Calculated properties

We ran r2SCAN + T-matrix and Boltzmann transport on phosphorus in an interstitial position in α-aluminium oxide (charge state +3, free-carrier scattering neglected, defect concentration 1 × 10²⁰ cm⁻³, T = 300 K, RTA) (remark: this method missed its lab check on dopants that give free carriers; the defect's scattering is probably a little low) and found that its phonon frequency (below which 50% of the heat is carried) is 3.8 THz and its phonon mean free path (below which 50% of the heat is carried) is 78 nm. When magnesium on the indium site in indium(III) arsenide (charge state -1, free-carrier scattering neglected, defect concentration 1 × 10²⁰ cm⁻³, T = 300 K, RTA) is calculated with PBEsol (partly with r2SCAN force constants) + T-matrix and Boltzmann transport (remark: the same calculation in r2SCAN missed its lab check on dopants that give free carriers; the defect's scattering is probably a little low; the change in the bonds probably reaches beyond the atoms calculated; the host's gap nearly or wholly closes in this functional), the phonon frequency (below which 50% of the heat is carried) is 0.93 THz and the phonon mean free path (below which 50% of the heat is carried) is 320 nm. When iridium on the gallium site in gallium(III) nitride (charge state +2, free-carrier scattering neglected, defect concentration 1 × 10²⁰ cm⁻³, T = 300 K, RTA) is calculated with HSE06 (partly with r2SCAN force constants) + T-matrix and Boltzmann transport (remark: the same calculation in r2SCAN missed its lab check on dopants that give free carriers; the defect's scattering is probably a little low; from a small supercell, whose images affect the defect strongly), the phonon frequency (below which 50% of the heat is carried) is 1.7 THz and the phonon mean free path (below which 50% of the heat is carried) is 760 nm. When Be on C's site in 3C-SiC [F-43m] (neutral, 2 unpaired electrons, 1e20 defects/cm³, 300 K, relaxation-time approximation) is calculated with HSE06 (partly with r2SCAN force constants) + T-matrix and Boltzmann transport (remark: the same calculation in r2SCAN missed its lab check; leaves out scattering by the defect's spin or reorientation; may not be converged in the phonon mesh; from a small supercell, whose images affect the defect strongly), the phonon frequency (below which 50% of the heat is carried) is 1.9 THz and the phonon mean free path (below which 50% of the heat is carried) is 2800 nm. We ran PBEsol (partly with r2SCAN force constants) + T-matrix and Boltzmann transport on sulfur on the nitrogen site in aluminium nitride (charge state +1, free-carrier scattering neglected, defect concentration 1 × 10²⁰ cm⁻³, T = 300 K, RTA) (remark: the same calculation in r2SCAN missed its lab check on dopants that give free carriers; the defect's scattering is probably a little low) and found that its phonon frequency (below which 50% of the heat is carried) is 3.4 THz and its phonon mean free path (below which 50% of the heat is carried) is 520 nm. When indium on the aluminum site in aluminium antimonide (defect charge q = 0, n_def = 1 × 10^20 cm^-3, T = 300 K, RTA solution) is calculated with r2SCAN + T-matrix and Boltzmann transport (remark: this method missed its lab check), the phonon frequency (below which 50% of the heat is carried) is 1.9 THz and the phonon mean free path (below which 50% of the heat is carried) is 210 nm. When oxygen on the arsenic site in gallium(III) arsenide (defect charge -1, O in a relaxed off-site position, scattering by free carriers excluded, 1e20 defects per cm³, at 300 K within the RTA) is calculated with HSE06 (partly with r2SCAN force constants) + T-matrix and Boltzmann transport (remark: the same calculation in r2SCAN missed its lab check on dopants that give free carriers; the defect's scattering is probably a little low; from a small supercell, whose images affect the defect strongly), the phonon frequency (below which 50% of the heat is carried) is 2.0 THz and the phonon mean free path (below which 50% of the heat is carried) is 42 nm. When molybdenum on a lattice site in cubic diamond (carbon) (charge state 0, 2 unpaired spins, defect concentration 1e20 cm⁻³, at 300 K in the relaxation time approximation) is calculated with HSE06 (partly with r2SCAN force constants) + T-matrix and Boltzmann transport (remark: the same calculation in r2SCAN missed its lab check; leaves out scattering by the defect's spin or reorientation; from a small supercell, whose images affect the defect strongly), the phonon frequency (below which 50% of the heat is carried) is 10 THz and the phonon mean free path (below which 50% of the heat is carried) is 180 nm. When silver on the indium site in indium(III) phosphide (charge state -2, free-carrier scattering neglected, defect concentration 1 × 10²⁰ cm⁻³, T = 300 K, RTA) is calculated with r2SCAN + T-matrix and Boltzmann transport (remark: this method missed its lab check on dopants that give free carriers; the defect's scattering is probably a little low; the change in the bonds probably reaches beyond the atoms calculated), the phonon frequency (below which 50% of the heat is carried) is 1.2 THz and the phonon mean free path (below which 50% of the heat is carried) is 460 nm. We ran r2SCAN + T-matrix and Boltzmann transport on oxygen on the nitrogen site in beta-trisilicon tetranitride (N 2c site on the threefold axis, charge state -1, free-carrier scattering neglected, defect concentration 1 × 10²⁰ cm⁻³, 300 K, RTA) (remark: this method missed its lab check on dopants that give free carriers; the defect's scattering is probably a little low; this method makes the pure crystal's conductivity far too high) and found that its phonon frequency (below which 50% of the heat is carried) is 3.5 THz and its phonon mean free path (below which 50% of the heat is carried) is 430 nm. When Au on Mg's site in MgO [Fm-3m] (charge +1, 2 unpaired electrons, no free-carrier scattering, 1e20 defects/cm³, 300 K, relaxation-time approximation) is calculated with PBEsol (partly with r2SCAN force constants) + T-matrix and Boltzmann transport (remark: the same calculation in r2SCAN missed its lab check on dopants that give free carriers; the defect's scattering is probably a little low; leaves out scattering by the defect's spin or reorientation), the phonon frequency (below which 50% of the heat is carried) is 7.1 THz and the phonon mean free path (below which 50% of the heat is carried) is 19 nm. When a vacancy on In's site in bixbyite In2O3 [Ia-3] (S6-symmetric In site, charge -3, no free-carrier scattering, 1e20 defects/cm³, 300 K, relaxation-time approximation) is calculated with r2SCAN + T-matrix and Boltzmann transport (remark: this method missed its lab check on dopants that give free carriers; the defect's scattering is probably a little low; a lower structure may have been missed; this charge state may not be the stable one), the phonon frequency (below which 50% of the heat is carried) is 1.2 THz and the phonon mean free path (below which 50% of the heat is carried) is 140 nm. We ran r2SCAN + T-matrix and Boltzmann transport on C on P's site in zinc-blende AlP [F-43m] (charge -1, no free-carrier scattering, 1e20 defects/cm³, 300 K, relaxation-time approximation) (remark: this method missed its lab check on dopants that give free carriers; the defect's scattering is probably a little low) and found that its phonon frequency (below which 50% of the heat is carried) is 2.5 THz and its phonon mean free path (below which 50% of the heat is carried) is 350 nm. When a vacancy on O's site in monoclinic gallia (O_3c site (2 oct. Ga nearest neighbors), charge-neutral, defect conc. 1E20/cm³, 300 K, relaxation time approx.) is calculated with HSE06 (partly with r2SCAN force constants) + T-matrix and Boltzmann transport (remark: the same calculation in r2SCAN missed its lab check; a lower structure may have been missed; this charge state may not be the stable one), the phonon frequency (below which 50% of the heat is carried) is 2.3 THz and the phonon mean free path (below which 50% of the heat is carried) is 54 nm. We ran HSE06 (partly with r2SCAN force constants) + T-matrix and Boltzmann transport on nitrogen on the phosphorus site in gallium(III) phosphide (defect charge q = 0, n_def = 1 × 10^20 cm^-3, T = 300 K, RTA solution) (remark: the same calculation in r2SCAN missed its lab check) and found that its phonon frequency (below which 50% of the heat is carried) is 1.9 THz and its phonon mean free path (below which 50% of the heat is carried) is 820 nm. We ran r2SCAN + T-matrix and Boltzmann transport on phosphorus on the boron site in c-boron nitride (net charge +1, 1 unpaired e⁻, 1E20 defects/cc, temperature 300 K, relaxation-time approx., free-carrier scattering omitted) (remark: this method missed its lab check on dopants that give free carriers; the defect's scattering is probably a little low; leaves out scattering by the defect's spin or reorientation) and found that its phonon frequency (below which 50% of the heat is carried) is 7.2 THz and its phonon mean free path (below which 50% of the heat is carried) is 410 nm. We ran r2SCAN + T-matrix and Boltzmann transport on W on B's site in zinc-blende BP [F-43m] (charge +1, 2 unpaired electrons, no free-carrier scattering, 1e20 defects/cm³, 300 K, relaxation-time approximation) (remark: this method missed its lab check on dopants that give free carriers; leaves out scattering by the defect's spin or reorientation) and found that its phonon frequency (below which 50% of the heat is carried) is 6.2 THz and its phonon mean free path (below which 50% of the heat is carried) is 71 nm. When phosphorus on the indium site in IGZO [R3m, No. 160] (modeled as ordered, q = +2 defects at 1E20/cm³, 300 K, single-mode relaxation-time approximation, no phonon scattering by electrons or holes) is calculated with PBEsol (partly with r2SCAN force constants) + T-matrix and Boltzmann transport (remark: the same calculation in r2SCAN missed its lab check on dopants that give free carriers; the defect's scattering is probably a little low; the real, disordered material conducts heat much less well), the phonon frequency (below which 50% of the heat is carried) is 1.3 THz and the phonon mean free path (below which 50% of the heat is carried) is 250 nm. When tantalum on the silicon site in zinc-blende Ge0.5Si0.5 (ordered model, charge +1, Ta relaxed off the site, like an interstitial beside a vacancy, no free-carrier scattering, 1e20 defects/cm³, 300 K, relaxation-time approximation) is calculated with HSE06 (partly with r2SCAN force constants) + T-matrix and Boltzmann transport (remark: the same calculation in r2SCAN missed its lab check on dopants that give free carriers; from a small supercell, whose images affect the defect strongly; the real, disordered material conducts heat much less well), the phonon frequency (below which 50% of the heat is carried) is 1.1 THz and the phonon mean free path (below which 50% of the heat is carried) is 1100 nm. When a vacancy on Si's site in elemental silicon (charge state +2, free-carrier scattering neglected, defect concentration 1 × 10²⁰ cm⁻³, T = 300 K, RTA) is calculated with HSE06 (partly with r2SCAN force constants) + T-matrix and Boltzmann transport (remark: the same calculation in r2SCAN missed its lab check on dopants that give free carriers; the change in the bonds probably reaches beyond the atoms calculated; from a small supercell, whose images affect the defect strongly; a lower structure may have been missed; this charge state may not be the stable one; rough, as an atom is too loosely held to be harmonic), the phonon frequency (below which 50% of the heat is carried) is 2.4 THz and the phonon mean free path (below which 50% of the heat is carried) is 61 nm.